| formula | functional | activation entropy at 298 K and 1 bar (from separated reactants, singlet path) [J/(mol K)] | zero-point contribution to the activation enthalpy (from separated reactants, singlet path) [kJ/mol] |
|---|---|---|---|
| gas-phase silylation reaction TiI₄ + Si₂H₆ → Ti(SiH₃)I₃ + SiH₃I | ωB97X-D3(BJ) | -167.9 | 5.9 |
| gas-phase oxidative addition of SiH₂Cl₂ to Rh(CH₂CHCH₂)(CO)₂ to form Rh(CH₂CHCH₂)(SiH₂Cl)Cl(CO)₂ | ωB97X-D3(BJ) | -185.6 | 4.3 |